Calculated properties

Task: estimate the r2SCAN0 result for trigonal MgHg2ZnTe4 (space group P3m1).
Answer: theoretical bandgap energy 1.73 eV

Task: estimate the r2SCAN+rVV10 result for trigonal TiSn3Se8 (space group P-3m1) (remark: doubtful: the gap is so narrow that the bands may be inverted).
Answer: electron effective mass 0.73 m_e